Simulation summary

* Sr2CuZnN (P4/mmm): r²SCAN E_form -0.27 eV per atom
* NaAsSe3 (C2/m): HSE06 E_form -0.41 eV per atom
* La2RhAu (R3m): LAK E_form -0.88 eV per atom
* MgZn5S2Se2Te2 (P1): r²SCAN E_form -0.85 eV per atom
* LaPd4Cu (Cmmm): r²SCAN E_form -0.61 eV per atom
* CuSiS3 (C2/m): rVV10 E_form -0.52 eV per atom
* CaAuO2 (C2/m): LDA E_form -1.85 eV per atom
* keutschite (AgCu2AsS4): r²SCAN E_form -0.26 eV per atom
* NaSnP (R3m): r²SCAN E_form -0.37 eV per atom
* AuGaSSe (I212121): OFR2 E_form -0.37 eV per atom
* Pb3MgS4 (R-3m): HSE06 E_form -0.77 eV per atom
* Zn4SSe2Te (R3m): LDA E_form -0.40 eV per atom
* Ta2Nb3VAsP5 (Cm): LDA (remark: doubtful: it includes the strain energy of another functional's geometry) E_form -0.97 eV per atom
* Al2B4As3Sb3 (P3m1): LDA E_form 0.13 eV per atom
* Zn3Ag (Cmmm): PET-OMat-S (machine-learned potential) E_form -0.02 eV per atom; vs experiment: Zn3Ag (P63/mmc): formation enthalpy = -21.8 kJ/mol (298 K)
* Ba2VO4 (I4/mmm): rMS-RPBEl E_form -2.58 eV per atom
* Mn3Ni2 (P4/mmm): r²SCAN (remark: doubtful) E_form -0.19 eV per atom
* Hf3NbCN3 (Pm-3m): r2SCAN+SOC E_form -1.54 eV per atom
* CoNiW2Sb4 (P-3m1): GGA-PBEsol E_form 0.19 eV per atom
* TaMo3 (Cmcm): r2SCAN+SOC E_form -0.13 eV per atom
* BaSr2S3 (P-3m1): PET-OMat-S (machine-learned potential) E_form -2.12 eV per atom
* MgS2O6 (R3): r2SCAN+D3(BJ) E_form -1.71 eV per atom
* Y8Si5C (I-4): optB88-vdW (remark: doubtful: it includes the strain energy of another functional's geometry) E_form -0.69 eV per atom
* NaRuO3 (P21/m): HSE06 (remark: doubtful: it includes the strain energy of another functional's geometry) E_form -1.15 eV per atom